First-principles data

crystal; space group; system; method; remark; surface energy [J/m²]
BaLaAu4; I-4m2; (100) face, 4.2 Å thick film; DFT (r2SCAN); -; 0.76
RbAlO2; I-42d; (110) surface, 11.9 Å film; WC; doubtful: it includes the strain energy of another functional's geometry; 1.31
C14 Mg2Lu; P63/mmc; (10-10) surface, 10.2 Å film; DFT (PBEsol); -; 0.98
K2HgGeSe4; I-42m; (100) face, 11.9 Å thick film; PET-OMat-S+D3(BJ) (machine-learned potential); -; 0.35